First-principles data

With r²SCAN+rVV10, we obtain for the etch step (*N)SiF3 + HF(g) + H2O(g) → *NH + H2O(g) + SiF4(g) (HF breaking the last Si-N back bond, with H2O as the proton's relay; once the site has reacted with 2 HF) on a-Si$_{3}$N$_{4}$ surface at coverages of 4.3 nm⁻² for NH$_{2}$ and 4.3 nm⁻² for NH (surface Si with pre-reaction bonds to F of 1.58, 1.58 and 1.58 Å and to N of 1.67 Å, of which the 1.67 Å one breaks, lateral cell area 1.16 nm²) (remark: this method missed its lab check on barriers; a proton is already shared or passed in the adsorbed state; its edge-sharing tetrahedra may be unusually reactive; one patch of a glass that a learned potential made; one site of one small amorphous model; the surface is metastable, as it has a lower form) an activation barrier (from the adsorbed state) of 1.35 eV. Calculations on a bilayer of α-In2Se3-type In2Te3 (fourfold side up) on α-In2Se3-type In2Te3 (fourfold side down) in AbBcA BcAaB stacking (stacking listed bottom to top, anions in uppercase) with optB86b-vdW (remark: not checked against measurements; a layer's own planes slip at some shifts, so it may keep its form only by symmetry) yield a theoretical band gap of 0.35 eV. Calculations on a Zn atom (bonded to 4 O; 3.48 Å from the defect) at an O vacancy (charge +2; the missing O was bonded to 3 In and 1 Zn; nearest metals In at 2.3 Å, In at 2.3 Å, In at 2.4 Å, Zn at 2.8 Å and Zn at 3.3 Å) in amorphous indium gallium zinc oxide with an atomic ratio of In:Ga:Zn = 2:1:3 with DFT (r2SCAN) (remark: such values missed their lab check; a learned potential made the glass) yield a quadrupole coupling C_Q of ⁶⁷Zn of 11.1 MHz and a field-gradient asymmetry η of 0.86. Calculations on Br trapped at a vacancy in Co (space group Fm-3m, no. 225) (FM) with RPBE (remark: not checked against measurements; the small cell strains the interstitial, raising its energy) yield a log10 of the vacancies per host atom needed to trap half of the Br (100 °C) of -63.6, a log10 of the vacancies per host atom needed to trap half of the Br (400 °C) of -35.1 and a log10 of the vacancies per host atom needed to trap half of the Br (800 °C) of -21.8. Calculations on an In atom (bonded to 5 O at 2.04 to 2.19 Å) in amorphous indium-zinc oxide (2:1 In:Zn) (no defects, quench #3) with LAK on r²SCAN geometries (remark: such values missed their lab check, which had only other elements; a learned potential made the glass) yield a quadrupole coupling C_Q of ¹¹⁵In of 323 MHz. With DFT (PBEsol), we obtain for Ca-substituted m-phase Hf$_{0.25}$Zr$_{0.75}$O$_{2}$ (P21/c) with a Ca cation fraction of 3.12% and a compensating O-vacancy fraction of 1.56% (fully relaxed Zr$_{24}$Hf$_{7}$CaO$_{63}$ supercell, one special quasi-random structure) (remark: not checked against measurements) an energy relative to the polar Pca21 phase of -48.1 meV per formula unit. Calculations on an O vacancy holding one H (charge 0; as H on metal; the missing O was bonded to 1 Ga and 3 Zn; nearest metals Zn at 1.8 Å, Zn at 2.0 Å, Ga at 2.2 Å, Zn at 2.5 Å and Zn at 3.2 Å) in amorphous In-Ga-Zn oxide (In:Ga:Zn = 1:3:6) with HSE06 on r²SCAN geometries (remark: not checked against measurements; a learned potential made the glass; this form is never the stable one in HSE06) yield a standard deviation of the whole ESR pattern from In, Ga and H hyperfine splittings of 91.4 mT, a standard deviation of the whole ESR pattern from In, Ga and H hyperfine splittings (without the nucleus that adds most) of 8.7 mT and a participation ratio of the spin (as a share of a cell of about 150 atoms) of 0.037. Calculations on Al(CH$_{3}$)F$_{2}$* → AlF$_{2}$* + CH$_{3}$* on Pt(111) with optB88-vdW//rev-vdW-DF2 (remark: this method puts whole depositions too far uphill; a bond is so stretched that an adsorbate may be little more than its pieces) yield a reaction energy (each species adsorbed separately) of -0.36 eV. With DFT (r2SCAN), we obtain for an O atom (bonded to 1 In and 2 Ga; 3.29 Å from the defect) at interstitial H (charge +1; as a hydroxyl; nearest metals Ga at 2.3 Å, Ga at 2.6 Å, In at 2.6 Å, In at 3.0 Å and Ga at 3.0 Å) in amorphous indium gallium zinc oxide with an atomic ratio of In:Ga:Zn = 2:3:1 (remark: not checked against measurements; a learned potential made the glass; without the cell's charged background, about 0.2 eV higher per unit of positive charge; with the core hole its sign may differ) an initial-state O 1s binding-energy shift (relative to its element's mean in the defect-free film) of 0.58 eV and an initial-state O 1s binding-energy shift (relative to the same atom without the defect) of 0.04 eV. Calculations on an O atom (neighbours Ga at 1.88 Å (which has 3 O), Zn at 1.92 Å (4 O), In at 2.09 Å (5 O); 2.92 Å from the defect) at an O vacancy (charge 0; the missing O was bonded to 3 Ga and 1 Zn; nearest metals Ga at 1.4 Å, Ga at 1.8 Å, Ga at 2.4 Å, Zn at 2.5 Å and Ga at 3.7 Å) in amorphous In-Ga-Zn oxide (In:Ga:Zn = 1:4:1) with LAK on r²SCAN geometries (remark: such values missed their lab check; a learned potential made the glass) yield a quadrupole coupling C_Q of ¹⁷O of 4.88 MHz and a field-gradient asymmetry η of 0.48. Calculations on the aqueous conversion of [Ba(C6H5O2)(H2O)8]⁺ (capped square antiprismatic, singlet, ligand bound by 1 phenolic O, protonated at phenolic O) to [Ba(C6H5O2)(H2O)6]⁺ (pentagonal bipyramidal, singlet, ligand bound by 1 phenolic O, protonated at phenolic O) (balanced by liquid water; ligand, in any protonation state: catecholate) with LC-ωPBE-D3(BJ)/SMD//B3LYP-D4 with no outer waters (remark: not checked against measurements) yield a standard Gibbs energy change at 25 °C of -13.1 kJ/mol. Calculations on Be at an W site in a-W$_{2}$C (arithmetic mean over sites) with DFT (r2SCAN) (remark: not checked against measurements; a learned potential made the glass; some hops differ from the host atom's; sites were chosen for an easy hop of the host's atom) yield a binding energy to a neighbouring W vacancy (positive if they attract) of -0.21 eV and an activation energy of the vacancy hop relative to W's own (barrier difference less binding) of -0.26 eV. With hybrid DFT (HSE06), we obtain for a vanadium substitutional on zirconium in monoclinic ZrO$_{2}$ (charge 0, spin 1/2, about C1 symmetry, nucleus: O with 1 V at 1.90 Å and 2 Zr at 2.09 to 2.10 Å, 1.9 Å from the atom with the most spin) a net p spin on the atom (in its PAW sphere) of -0.007 electrons. With r²SCAN+rVV10 on rev-vdW-DF2 geometries, we obtain for an ordered monolayer of the alkyne C20H38 (R-C≡CH → RCC* + ½ H2, R = octadecyl) on bare Ni(111) surface (5.5 × 10¹⁴ molecules/cm², 2 per cell) (remark: not checked against measurements) a reaction energy per molecule (from the uncoated surface and the gas, negative if favourable) of -3.46 eV and a work function of the uncoated surface of 5.01 eV. With r²SCAN+rVV10, we obtain for Al/Ta co-substituted Pca2₁ ZrO$_{2}$ (Al on 6.25% of cation sites, Ta on 6.25% of cation sites) (on a (001) polar-phase template at 0% epitaxial strain, in its own energetically favored orientation, one Zr$_{28}$Al$_{2}$Ta$_{2}$O$_{64}$ quasirandom configuration) an effective coordination number of O of 3.3 and a mean bond length of O of 2.115 Å. With r²SCAN with HSE06 band edges, we obtain for a lithium substitutional on aluminum in YAG (Y$_{3}$Al$_{5}$O$_{12}$) (space group Ia-3d, no. 230) (24d Wyckoff site, 4 O neighbors at an average of 1.77 Å, most favourable growth conditions, Δμ_Li = -2.83 eV and Δμ_Al = -6.85 eV relative to the elemental phases) (remark: not checked against measurements) a formation energy with Fermi level at valence band top (charge -2) of 7.00 eV and a formation energy with Fermi level in mid gap of 0.75 eV. Calculations on the aqueous cleavage of the Si-N bond of Si(SiH3)(NH2)2-NHSiH3 (a cluster model of silicon-rich nitride) by HF with H3O⁺ (associative reaction path, 1 M etchant as a preformed complex, 3 added explicit waters) with LC-ωPBE-D3(BJ)/SMD//B3LYP-D4 (remark: this method missed its lab check; probably overstates the barrier, as another protonated group would leave first; ωB97M-V's Si-N barriers are far below those from measured etch rates) yield a Gibbs energy barrier at 25 °C (largest rise from the reactants or any minimum reached first, even off the path) of 38.5 kJ/mol and a log10 of the Eyring rate per bond in s⁻¹ (25 °C, 1 mol/L of preassociated etchant) of 6.0. With PBE0-D3(BJ)/SMD//B3LYP-D4, we obtain for Si–Ge bond oxidation by aqueous H$_{2}$O$_{2}$/NH$_{3}$ in the Si(GeH$_{3}$)$_{2}$(OH)-GeH$_{3}$ cluster model of SiGe (multi-step oxidation pathway, 3 extra explicit waters, 1 mol L⁻¹ pre-associated etchant) (remark: this method missed its lab check) a Gibbs energy of the reactant complex relative to the separated reactants (25 °C) of 9.4 kJ/mol, a Gibbs energy of the first transition state relative to the separated reactants (Si-O forms, 25 °C) of 71.7 kJ/mol, a Gibbs energy of the intermediate relative to the separated reactants (adduct, 25 °C) of 34.5 kJ/mol, a Gibbs energy of the second transition state relative to the separated reactants (Ge-O forms, Si-Ge breaks, O-O breaks and H transfer, 25 °C) of 48.1 kJ/mol and a Gibbs energy of the product complex relative to the separated reactants (25 °C) of -413.6 kJ/mol. With HSE06 on r²SCAN geometries, we obtain for a Ga atom (bonded to 6 O; 3.72 Å from the defect) at an O vacancy holding one H (charge +1; as H on metal; the missing O was bonded to 2 In and 2 Ga; nearest metals In at 1.9 Å, Ga at 2.0 Å, In at 2.1 Å, Ga at 2.9 Å and Ga at 3.6 Å) in amorphous indium-gallium oxide (2:1 In:Ga) (remark: such values missed their lab check; a learned potential made the glass; includes a lasting rearrangement of the glass) a quadrupole coupling C_Q of ⁷¹Ga of 24.3 MHz. With r²SCAN with semicore states, we obtain for a Ga atom (bonded to 5 O at 1.83 to 1.99 Å) in amorphous indium-gallium oxide (1:2 In:Ga) (no defects, quench #4) (remark: such values missed their lab check; a learned potential made the glass) a quadrupole coupling C_Q of ⁷¹Ga of -19.5 MHz. Calculations on a surface Ti atom (bonded to 5 N, and to Si of the adsorbate; 0.1 Å below the adsorbate-free surface's top heavy atom) beside reacted SiBr4 (split into Br3Si (on Ti) and Br (on Ti)) on clean TiN(100) (surface concentration Γ = 0.86 nm⁻²) with RPBE ΔSCF on r²SCAN+rVV10 geometries (remark: its lab check passed, but had no case like this; its calibration, in a metal, may not carry over; other products may be lower) yield a core-level Ti 2p3/2 binding energy (from the Fermi level, calibrated to one measured line) of 454.77 eV. Calculations on F⁻-induced Ge-Si bond rupture with NH$_{4}$⁺ present in the GeH(OH)$_{2}$-SiH$_{3}$ cluster model of SiGe in aqueous media (associative reaction path, 1 M etchant as a preformed complex, 3 added explicit waters) with LC-ωPBE-D3(BJ)/SMD//B3LYP-D4 (remark: this method missed its lab check) yield a Gibbs energy of the product complex relative to the separated reactants (25 °C) of 28.7 kJ/mol. Calculations on the reaction Ru(EtCp)(dmpd)* → Ru(EtCp)* + dmpd* on Ru(10-15) (dmpd: 2,4-dimethylpentadienyl) with r²SCAN+rVV10//rev-vdW-DF2 (remark: the same calculation in rev-vdW-DF2 missed its lab check) yield an activation barrier from the adsorbed reactant of 0.23 eV. With PBEsol on HSE06 geometries, we obtain for the hafnium–vacancy complex ($\mathrm{Hf_{Y}}$–$\mathrm{V_{O}}$) in C-type Y$_{2}$O$_{3}$ (charge 0, spin 1/2, on the Y site with 6 O at a mean 2.28 Å, about C1 symmetry, nucleus: O with 4 Y at 2.23 to 2.31 Å, 2.31 Å from the atom with the most spin) an isotropic ¹⁷O hyperfine coupling a of -8.85 MHz, an axial ¹⁷O hyperfine coupling b (A∥ = a + 2b) of -2.73 MHz, a quadrupole coupling eQVzz/h of ¹⁷O of -1.08 MHz and a net spin on the atom (in its Voronoi cell) of 0.056 electrons.